Calculated properties

wurtzite indium mononitride, H_N, charge +2, no free-carrier scattering, 1e20 defects/cm³, averaged over directions / PBEsol (partly with r2SCAN force constants) + T-matrix and Boltzmann transport (remark: the same calculation in r2SCAN missed its lab check on dopants that give free carriers; the host's gap nearly or wholly closes in this functional; rough, as an atom is too loosely held to be harmonic) / lattice thermal conductivity at 300 K (with only the defect's mass change) 111 W/(m K)
wurtzite aluminium nitride, Ga_Al, neutral, 1e20 defects/cm³ / PBEsol (partly with r2SCAN force constants) + T-matrix and Boltzmann transport (remark: the same calculation in r2SCAN missed its lab check) / lattice thermal conductivity at 300 K (perpendicular to c) 170 W/(m K) / lattice thermal conductivity at 300 K (along c) 166 W/(m K)
3C-carborundum in No. 216, W_C, charge +2, W relaxed off the site, no free-carrier scattering, 1e20 defects/cm³ / PBEsol (partly with r2SCAN force constants) + T-matrix and Boltzmann transport (remark: the same calculation in r2SCAN missed its lab check on dopants that give free carriers; the defect's scattering is probably a little low; may not be converged in the phonon mesh; from a small supercell, whose images affect the defect strongly) / lattice thermal conductivity at 300 K (free paths limited by boundaries to 20 nm) 25.2 W/(m K) / lattice thermal conductivity at 300 K (free paths limited by boundaries to 100 nm) 46.8 W/(m K) / lattice thermal conductivity at 300 K (free paths limited by boundaries to 1000 nm) 65.1 W/(m K)
cubic BAs in F-43m, Si on As's site, charge -1, no free-carrier scattering, 1e20 defects/cm³ / HSE06 (partly with r2SCAN force constants) + T-matrix and Boltzmann transport (remark: the same calculation in r2SCAN missed its lab check on dopants that give free carriers) / lattice thermal conductivity at 300 K (with only the defect's mass change) 274 W/(m K) / lattice thermal conductivity at 300 K (with only the defect's force-constant change) 930 W/(m K)
wurtzite beryllium monoxide in No. 186, Li_Be, charge -1, no free-carrier scattering, 1e20 defects/cm³, averaged over directions / PBEsol (partly with r2SCAN force constants) + T-matrix and Boltzmann transport (remark: the same calculation in r2SCAN missed its lab check on dopants that give free carriers; the defect's scattering is probably a little low) / lattice thermal conductivity at 300 K (free paths limited by boundaries to 20 nm) 48.2 W/(m K) / lattice thermal conductivity at 300 K (free paths limited by boundaries to 100 nm) 114 W/(m K) / lattice thermal conductivity at 300 K (free paths limited by boundaries to 1000 nm) 194 W/(m K)
zinc blende indium monophosphide in No. 216, Co_In, charge -1, 3 unpaired electrons, no free-carrier scattering, 1e20 defects/cm³ / HSE06 (partly with r2SCAN force constants) + T-matrix and Boltzmann transport (remark: the same calculation in r2SCAN missed its lab check on dopants that give free carriers; the defect's scattering is probably a little low; leaves out scattering by the defect's spin or reorientation) / lattice thermal conductivity at 300 K (with only the defect's force-constant change) 54.7 W/(m K)
zinc-blende GeSi in F-43m, Fe on Ge's site, ordered model, neutral, 1e20 defects/cm³ / PBEsol (partly with r2SCAN force constants) + T-matrix and Boltzmann transport (remark: the same calculation in r2SCAN missed its lab check; from a small supercell, whose images affect the defect strongly; the real, disordered material conducts heat much less well) / lattice thermal conductivity at 300 K (with only the defect's mass change) 101 W/(m K) / lattice thermal conductivity at 300 K (with only the defect's force-constant change) 68.7 W/(m K)
alpha-Al2O3 in R-3c, interstitial Zn, charge +2, no free-carrier scattering, averaged over directions / PBEsol (partly with r2SCAN force constants) + T-matrix and Boltzmann transport (remark: the same calculation in r2SCAN missed its lab check on dopants that give free carriers; the defect's scattering is probably a little low) / lattice thermal conductivity at 300 K (1e17 defects/cm³) 36.4 W/(m K) / lattice thermal conductivity at 300 K (1e18 defects/cm³) 36.3 W/(m K) / lattice thermal conductivity at 300 K (1e19 defects/cm³) 35.0 W/(m K) / lattice thermal conductivity at 300 K (1e20 defects/cm³) 27.1 W/(m K) / lattice thermal conductivity at 300 K (1e21 defects/cm³) 13.6 W/(m K)